Relaxed structures from a DFT study of Sn on Ga's site at the perfect screw dislocation in GaAs (F-43m)

They can include metastable forms and reference structures, such as a clean host or a free molecule. Learned potentials proposed many of the starting structures, and made any amorphous part.

The defect in the dipole's cell (As288Ga287Sn, charge +1), relaxed in r2SCAN:
576
Lattice="21.2493 -19.6576 2.0034 20.655 19.6576 -2.0062 0 0 16.0337" pbc="T T T"
Ga 30.115 10.234 -0.972
As 13.818 9.339 -0.752
As 27.783 9.466 -0.757
Ga 13.83 6.882 -0.682
As 25.47 6.178 -0.564
As 20.879 9.371 -0.645
Ga 16.113 10.195 -0.642
Ga 23.186 10.279 -0.577
As 16.14 12.643 -0.562
Ga 25.448 13.568 -0.595
As 18.505 6.113 -0.511
Ga 20.827 6.903 -0.494
As 23.125 12.729 -0.515
Ga 18.435 13.51 -0.516
Ga 18.539 3.654 -0.361
As 18.435 15.952 -0.331
Ga 20.743 16.794 -0.3
Ga 40.731 0.407 0.023
As 20.663 19.239 -0.032
Ga 5.793 0.485 0.111
Ga 29.991 0.556 0.3
As 25.698 -3.658 0.387
Ga 14.125 -2.959 0.382
As 5.689 2.924 0.384
Ga 35.979 3.61 0.43
Ga 28.01 -2.81 0.471
As 33.672 2.735 0.603
Ga 8.004 3.696 0.62
As 11.856 -3.884 0.692
As 8.007 6.161 0.734
As 30.399 -6.945 0.839
Ga 11.816 -6.299 0.772
Ga 31.29 6.956 0.905
As 10.328 9.4 0.984
As 31.295 9.413 0.983
As 9.463 -6.969 1.119
Ga 10.326 6.939 1.063
Ga 32.703 -6.142 1.198
As 28.943 6.254 1.217
Ga 12.653 10.179 1.21
As 32.692 -3.659 1.294
As 12.721 2.777 1.331
Ga 28.951 3.832 1.294
Ga 26.635 10.285 1.292
As 14.998 6.075 1.375
Ga 24.315 6.99 1.449
As 17.185 9.329 1.426
As 24.312 9.449 1.421
As 26.623 12.745 1.364
Ga 14.965 13.46 1.43
Ga 7.05 -2.763 1.526
Ga 15.024 3.615 1.522
As 22.001 6.144 1.526
Ga 17.318 6.861 1.478
Sn 19.635 10.219 1.477
As 19.624 12.82 1.527
Ga 21.99 13.55 1.522
As 4.746 -3.633 1.583
Ga 35.023 -2.92 1.582
As 26.663 2.905 1.579
As 10.711 -0.57 1.658
As 19.71 2.845 1.682
Ga 22.015 3.682 1.667
As 21.909 15.991 1.681
As 34.886 -0.478 1.904
Ga 12.945 0.362 1.919
Ga 26.605 0.436 1.898
As 17.503 -0.457 2.025
As 24.339 -0.4 1.982
Ga 2.287 0.444 2.002
Ga 19.796 0.395 1.971
Ga 37.211 0.38 2.004
As 6.961 -0.33 2.095
As 20.008 -16.803 2.291
Ga 22.311 -15.951 2.306
As 22.195 -3.694 2.288
Ga 17.572 -2.909 2.275
Ga 24.496 -2.84 2.325
As 22.284 -13.498 2.444
As 19.922 -6.99 2.442
Ga 22.231 -6.147 2.446
As 15.271 -3.754 2.403
As 37.168 2.818 2.386
Ga 4.536 3.732 2.406
Ga 17.626 -12.744 2.491
Ga 24.595 -12.661 2.517
As 17.62 -10.287 2.542
As 24.592 -10.204 2.547
Ga 19.933 -9.446 2.492
Ga 15.283 -6.208 2.539
As 15.309 -13.584 2.59
As 26.909 -6.905 2.606
As 29.265 -3.626 2.611
Ga 10.617 -2.915 2.612
Ga 26.904 -9.36 2.68
As 9.176 3.013 2.723
Ga 32.476 3.637 2.742
Ga 12.97 -9.477 2.759
As 12.972 -7.028 2.773
Ga 29.237 -6.095 2.785
As 32.477 6.102 2.835
Ga 30.026 0.606 2.905
Ga 30.12 10.25 3.04
Ga 9.079 0.608 3.068
As 11.518 6.106 3.138
As 33.911 -7.029 3.199
Ga 8.298 -6.097 3.188
Ga 11.523 3.637 3.232
As 30.127 3.01 3.252
Ga 13.833 6.911 3.342
Ga 27.787 7.01 3.276
As 13.809 9.375 3.273
As 27.79 9.466 3.272
As 8.318 -3.627 3.362
Ga 31.559 -2.91 3.36
As 25.472 6.186 3.45
Ga 25.444 13.558 3.409
As 18.498 6.101 3.512
Ga 20.82 6.896 3.53
Ga 16.11 10.205 3.456
Ga 23.183 10.27 3.451
As 16.131 12.656 3.451
As 23.122 12.718 3.508
As 36.215 -3.747 3.569
Ga 3.56 -2.818 3.648
As 16.215 2.803 3.587
Ga 25.49 3.729 3.566
As 20.879 9.367 3.596
Ga 18.426 13.518 3.584
Ga 38.512 -2.895 3.696
As 23.187 2.883 3.691
Ga 18.527 3.638 3.653
As 18.42 15.964 3.694
Ga 20.73 16.801 3.724
As 38.453 -0.447 3.946
As 27.909 -0.334 3.878
As 3.391 -0.385 3.99
As 20.96 -0.427 3.999
Ga 16.263 0.363 3.968
Ga 23.238 0.433 3.969
Ga 40.747 0.407 4
As 20.637 19.246 3.994
As 13.936 -0.487 4.07
Ga 5.66 0.445 4.076
Ga 33.895 0.372 4.056
As 23.482 -16.768 4.286
Ga 18.825 -15.997 4.327
As 18.738 -3.729 4.294
Ga 21.037 -2.877 4.264
As 31.662 -0.566 4.315
Ga 18.763 -6.183 4.44
As 25.689 -3.64 4.391
Ga 14.081 -2.931 4.389
Ga 27.99 -2.769 4.446
As 5.711 2.911 4.395
As 18.801 -13.542 4.473
As 25.761 -13.473 4.528
Ga 21.113 -12.698 4.457
As 21.105 -10.242 4.498
Ga 23.419 -9.4 4.534
As 16.454 -7.024 4.528
As 23.41 -6.943 4.475
Ga 35.983 3.635 4.455
Ga 14.146 -12.763 4.641
Ga 16.459 -9.478 4.564
Ga 25.724 -6.099 4.565
As 33.679 2.786 4.643
Ga 28.074 -12.654 4.7
As 14.147 -10.311 4.712
As 28.073 -10.202 4.706
As 11.747 -3.663 4.679
Ga 7.999 3.834 4.681
Ga 11.764 -6.147 4.773
As 7.986 6.255 4.758
Ga 30.395 -9.421 4.937
As 30.407 -6.967 4.853
Ga 31.285 6.939 4.905
As 10.329 9.412 4.996
As 31.292 9.4 4.985
As 9.455 -6.945 5.137
Ga 10.33 6.954 5.072
Ga 32.755 -6.294 5.201
As 28.964 6.162 5.239
As 32.801 -3.88 5.279
Ga 12.648 10.187 5.262
Ga 26.623 10.294 5.303
As 12.719 2.732 5.369
Ga 28.957 3.695 5.352
As 15.008 6.069 5.381
As 17.315 9.37 5.438
As 24.311 9.447 5.446
As 26.606 12.744 5.378
Ga 7.069 -2.806 5.501
Ga 15.026 3.601 5.539
As 21.995 6.142 5.547
Ga 17.319 6.907 5.492
Ga 24.305 6.988 5.461
Ga 19.614 10.232 5.533
As 19.632 12.684 5.54
Ga 14.968 13.455 5.462
Ga 21.947 13.53 5.537
As 4.752 -3.649 5.585
Ga 35.067 -2.95 5.593
As 26.642 2.922 5.589
Ga 9.044 0.556 5.674
As 19.71 2.844 5.689
Ga 22.015 3.686 5.675
As 21.914 15.982 5.684
As 35.136 -0.503 5.933
Ga 19.779 0.393 5.948
Ga 26.741 0.482 5.861
As 17.497 -0.465 5.972
As 6.835 -0.387 6.025
As 24.438 -0.382 5.987
Ga 37.377 0.382 6.018
Ga 12.852 0.325 6.134
Ga 2.28 0.443 6.05
As 20.007 -16.806 6.295
Ga 22.31 -15.958 6.309
As 22.209 -3.684 6.304
Ga 17.562 -2.913 6.269
Ga 24.511 -2.826 6.342
As 15.263 -3.764 6.384
As 37.195 2.814 6.387
Ga 4.532 3.731 6.389
As 22.287 -13.504 6.45
Ga 17.631 -12.734 6.503
Ga 24.597 -12.663 6.526
Ga 19.938 -9.439 6.503
As 19.928 -6.983 6.455
Ga 15.28 -6.217 6.534
Ga 22.239 -6.14 6.457
As 15.317 -13.567 6.611
As 17.625 -10.278 6.556
As 24.587 -10.209 6.554
As 26.898 -6.929 6.607
As 29.221 -3.652 6.588
Ga 12.965 -9.483 6.732
Ga 26.904 -9.386 6.682
As 12.962 -7.029 6.72
As 9.171 2.869 6.655
Ga 29.215 -6.109 6.782
Ga 10.614 -3.016 6.826
Ga 32.433 3.644 6.784
As 31.646 -0.59 6.906
As 32.461 6.107 6.85
Ga 30.116 10.234 7.046
As 10.698 -0.591 7.084
As 11.505 6.1 7.14
Ga 8.276 -6.104 7.21
Ga 31.557 -3.014 7.164
Ga 11.479 3.637 7.206
As 33.905 -7.02 7.271
As 30.124 2.871 7.336
Ga 13.834 6.887 7.343
Ga 27.777 7.019 7.251
As 13.836 9.342 7.273
As 27.785 9.466 7.266
As 8.276 -3.649 7.403
Ga 16.144 10.182 7.429
Ga 25.437 13.564 7.426
As 18.509 6.12 7.516
As 25.469 6.18 7.457
Ga 20.817 6.958 7.535
As 20.817 9.417 7.502
Ga 23.13 10.268 7.455
As 16.149 12.636 7.459
As 23.119 12.722 7.514
As 36.21 -3.753 7.608
As 16.24 2.813 7.602
Ga 25.484 3.723 7.602
Ga 18.453 13.486 7.554
Ga 38.504 -2.893 7.73
Ga 3.567 -2.82 7.651
As 23.179 2.881 7.698
Ga 18.538 3.664 7.659
As 18.438 15.937 7.694
Ga 20.738 16.79 7.724
Ga 33.799 0.331 7.857
Ga 23.229 0.43 7.943
As 38.448 -0.451 8.021
As 3.488 -0.379 8.003
As 20.933 -0.423 7.992
As 27.784 -0.389 7.964
Ga 16.428 0.375 7.972
Ga 40.731 0.407 8.043
As 20.663 19.237 7.986
As 14.188 -0.507 8.057
Ga 5.793 0.485 8.129
As 23.475 -16.766 8.299
Ga 18.838 -15.987 8.337
As 18.723 -3.723 8.299
Ga 21.024 -2.873 8.267
Ga 29.992 0.557 8.316
Ga 18.753 -6.179 8.448
As 25.698 -3.658 8.404
Ga 14.125 -2.957 8.399
As 5.689 2.923 8.401
Ga 35.979 3.61 8.447
As 18.809 -13.537 8.48
As 25.763 -13.472 8.539
Ga 21.119 -12.696 8.463
As 21.108 -10.243 8.506
Ga 23.42 -9.403 8.544
As 16.442 -7.016 8.538
As 23.41 -6.949 8.485
Ga 28.01 -2.81 8.488
Ga 16.449 -9.473 8.573
Ga 25.723 -6.112 8.572
As 33.672 2.735 8.619
Ga 8.004 3.696 8.637
Ga 14.133 -12.747 8.653
Ga 28.069 -12.631 8.744
As 14.127 -10.285 8.721
As 28.072 -10.182 8.732
As 11.856 -3.883 8.71
Ga 11.816 -6.298 8.789
As 8.008 6.162 8.751
As 30.399 -6.946 8.856
Ga 31.29 6.956 8.922
Ga 30.401 -9.409 8.95
As 10.33 9.401 9.001
As 31.297 9.413 9
As 9.464 -6.968 9.137
Ga 10.326 6.94 9.08
Ga 32.703 -6.142 9.219
As 28.943 6.254 9.234
Ga 12.657 10.176 9.227
As 32.692 -3.659 9.311
As 12.727 2.783 9.347
Ga 28.951 3.832 9.311
Ga 26.623 10.283 9.31
As 15.014 6.089 9.392
As 17.321 9.378 9.443
As 24.302 9.455 9.439
As 26.621 12.744 9.381
Ga 14.972 13.456 9.447
Ga 7.046 -2.765 9.544
Ga 15.029 3.63 9.538
As 21.993 6.152 9.542
Ga 17.326 6.92 9.493
Ga 24.305 6.997 9.466
Ga 19.63 10.223 9.493
As 19.625 12.676 9.544
Ga 21.935 13.522 9.54
As 4.743 -3.636 9.602
Ga 35.023 -2.92 9.603
As 26.663 2.905 9.596
As 10.713 -0.568 9.675
As 19.711 2.847 9.698
Ga 22.013 3.693 9.683
As 21.901 15.972 9.698
As 34.886 -0.477 9.921
Ga 12.947 0.367 9.935
Ga 26.605 0.436 9.915
As 17.503 -0.456 10.041
As 24.34 -0.402 9.999
Ga 2.286 0.442 10.021
Ga 19.796 0.398 9.987
Ga 37.211 0.381 10.024
As 6.959 -0.331 10.112
As 20.008 -16.804 10.309
Ga 22.311 -15.951 10.324
As 22.196 -3.695 10.305
Ga 17.572 -2.907 10.292
Ga 24.496 -2.841 10.342
As 15.271 -3.754 10.42
As 37.167 2.819 10.404
Ga 4.535 3.732 10.423
As 22.284 -13.498 10.461
Ga 17.626 -12.744 10.508
Ga 24.595 -12.661 10.534
Ga 19.933 -9.446 10.509
As 19.922 -6.99 10.459
Ga 22.231 -6.147 10.463
As 15.309 -13.584 10.607
As 17.62 -10.287 10.559
As 24.591 -10.204 10.564
As 26.908 -6.905 10.623
Ga 15.283 -6.207 10.556
As 29.264 -3.626 10.627
Ga 10.616 -2.914 10.629
Ga 26.902 -9.36 10.697
As 9.176 3.013 10.739
Ga 12.972 -9.476 10.776
As 12.972 -7.028 10.79
Ga 29.236 -6.095 10.801
Ga 32.475 3.638 10.759
Ga 30.025 0.607 10.923
As 32.477 6.102 10.852
Ga 9.078 0.608 11.084
Ga 30.12 10.25 11.054
As 33.914 -7.03 11.216
Ga 8.295 -6.097 11.205
Ga 11.524 3.639 11.246
As 11.52 6.107 11.153
As 30.127 3.011 11.269
Ga 27.785 7.01 11.293
As 13.824 9.379 11.282
As 27.792 9.465 11.283
As 8.318 -3.628 11.379
Ga 31.559 -2.91 11.377
Ga 13.835 6.917 11.351
Ga 16.139 10.195 11.42
Ga 25.433 13.555 11.424
As 18.502 6.108 11.518
As 25.47 6.186 11.463
Ga 20.812 6.951 11.532
As 20.814 9.409 11.482
Ga 23.127 10.26 11.455
As 16.139 12.65 11.464
As 23.117 12.713 11.514
Ga 18.446 13.495 11.546
As 36.217 -3.749 11.586
As 16.217 2.807 11.601
Ga 25.49 3.73 11.582
Ga 38.516 -2.897 11.714
Ga 3.548 -2.829 11.665
As 23.188 2.881 11.702
Ga 18.527 3.65 11.665
As 18.424 15.947 11.703
Ga 20.726 16.798 11.733
As 27.909 -0.334 11.895
As 3.388 -0.392 12.007
As 20.96 -0.427 12.015
As 38.453 -0.448 11.963
Ga 16.264 0.367 11.984
Ga 23.238 0.431 11.985
Ga 40.747 0.406 12.017
As 20.636 19.244 12.01
As 13.937 -0.485 12.086
Ga 5.656 0.441 12.092
Ga 33.895 0.373 12.073
As 23.482 -16.77 12.304
Ga 18.825 -15.997 12.345
As 18.738 -3.729 12.31
Ga 21.037 -2.877 12.28
As 31.662 -0.566 12.331
As 25.689 -3.641 12.408
Ga 14.081 -2.929 12.405
As 5.71 2.908 12.411
As 18.801 -13.542 12.49
As 25.761 -13.474 12.545
Ga 21.113 -12.698 12.474
As 21.105 -10.242 12.515
As 16.454 -7.023 12.545
As 23.41 -6.943 12.492
Ga 18.763 -6.183 12.457
Ga 27.99 -2.769 12.463
Ga 35.982 3.636 12.472
Ga 16.46 -9.477 12.581
Ga 23.418 -9.401 12.552
Ga 25.723 -6.1 12.582
Ga 14.146 -12.762 12.658
Ga 28.073 -12.654 12.716
As 14.148 -10.311 12.729
As 28.072 -10.202 12.722
As 11.747 -3.663 12.695
As 33.678 2.787 12.66
Ga 7.997 3.832 12.697
Ga 11.764 -6.147 12.79
As 7.985 6.254 12.774
As 30.406 -6.967 12.869
Ga 31.285 6.939 12.922
Ga 30.394 -9.421 12.951
As 10.328 9.412 13.008
As 31.291 9.4 13.001
Ga 10.329 6.954 13.085
As 9.455 -6.945 13.153
Ga 32.755 -6.294 13.213
As 32.801 -3.88 13.295
As 28.964 6.161 13.254
Ga 12.648 10.188 13.26
Ga 26.622 10.293 13.31
As 12.719 2.732 13.385
Ga 28.957 3.695 13.37
As 15.007 6.069 13.393
As 17.315 9.37 13.437
As 24.31 9.447 13.434
Ga 19.615 10.233 13.449
As 26.607 12.744 13.389
Ga 7.066 -2.808 13.517
As 21.994 6.141 13.536
Ga 17.319 6.908 13.492
Ga 24.305 6.987 13.475
As 19.632 12.684 13.537
Ga 14.967 13.456 13.46
Ga 21.948 13.531 13.535
As 4.75 -3.652 13.6
Ga 35.067 -2.95 13.605
As 26.641 2.922 13.605
Ga 15.026 3.602 13.552
Ga 9.043 0.554 13.689
As 19.71 2.844 13.7
Ga 22.015 3.685 13.682
As 21.915 15.982 13.696
As 35.136 -0.502 13.949
Ga 26.741 0.481 13.878
As 17.498 -0.465 13.987
As 6.834 -0.389 14.041
As 24.438 -0.383 14.003
Ga 19.779 0.393 13.963
Ga 37.376 0.383 14.032
Ga 12.852 0.325 14.149
Ga 2.278 0.442 14.065
As 20.008 -16.806 14.312
Ga 22.31 -15.959 14.326
As 22.209 -3.684 14.321
Ga 17.562 -2.913 14.286
As 15.263 -3.764 14.4
Ga 24.511 -2.826 14.359
As 37.195 2.815 14.404
Ga 4.531 3.73 14.405
As 22.287 -13.505 14.467
Ga 17.631 -12.733 14.52
Ga 24.597 -12.663 14.543
Ga 19.938 -9.439 14.52
As 19.928 -6.983 14.472
Ga 22.239 -6.14 14.475
As 15.316 -13.566 14.628
As 17.625 -10.278 14.573
As 24.587 -10.209 14.571
As 26.897 -6.929 14.625
Ga 15.28 -6.217 14.55
As 29.22 -3.652 14.605
Ga 12.965 -9.483 14.749
Ga 26.904 -9.386 14.698
As 12.962 -7.029 14.737
As 9.169 2.867 14.671
Ga 29.215 -6.109 14.798
Ga 10.615 -3.016 14.841
Ga 32.433 3.644 14.801
As 31.645 -0.589 14.922
As 32.461 6.107 14.867
As 10.698 -0.591 15.1
Ga 8.277 -6.104 15.225
Ga 31.556 -3.014 15.179
Ga 11.477 3.635 15.221
As 11.502 6.098 15.155
As 33.905 -7.019 15.285
Ga 27.779 7.019 15.267
As 8.276 -3.649 15.419
As 30.124 2.871 15.353
As 36.21 -3.752 15.621
As 16.239 2.81 15.617
Ga 25.484 3.721 15.619
Ga 38.505 -2.892 15.729
Ga 3.567 -2.82 15.664
As 23.178 2.882 15.71
Ga 33.799 0.331 15.873
As 38.448 -0.451 16.034
As 3.488 -0.378 16.019
As 20.933 -0.423 16.007
As 27.784 -0.388 15.981
Ga 16.428 0.372 15.988
Ga 23.228 0.43 15.958
As 14.187 -0.508 16.074
As 23.474 -16.767 16.316
As 18.723 -3.723 16.315
Ga 21.024 -2.873 16.284
Ga 18.838 -15.987 16.353
As 18.809 -13.537 16.497
Ga 21.119 -12.696 16.48
As 21.108 -10.242 16.523
As 23.41 -6.949 16.502
Ga 18.753 -6.179 16.465
As 25.763 -13.472 16.556
Ga 16.449 -9.473 16.591
Ga 23.42 -9.403 16.561
As 16.441 -7.016 16.555
Ga 25.723 -6.111 16.589
Ga 14.132 -12.747 16.67
As 14.127 -10.284 16.738
As 28.073 -10.182 16.749
Ga 28.069 -12.632 16.76
Ga 30.403 -9.409 16.964
